crystal & case & method & remark & O 1s binding energy (referenced to the vacuum level of the adsorbate-free surface, calibrated to one measured line) [eV] & O 1s binding energy shift relative to the substrate peak [eV] \\
\hline
amorphous SiO$_2$ with 4.1 OH groups/nm² & O atom (in a molecule with no bond to the surface; bonded to C; accepting 2 H bonds from O) of intact adsorbed hexafluoroacetylacetone (enol), at a coverage of 0.69/nm² & PBEsol ΔSCF on r²SCAN+rVV10 geometries & its lab check passed, but had no case like this; one small patch, and a learned potential made the glass; the surface is metastable, as it has a lower form & 538.47 & 0.31 \\